Computed values

r²SCAN gives a dilute Cu solute in TiFeP (space group Pnma) (remark: it replaces Fe) an E_sol at the solubility limit of 0.33 eV and a volume change of 0.8 Å³ per solute atom.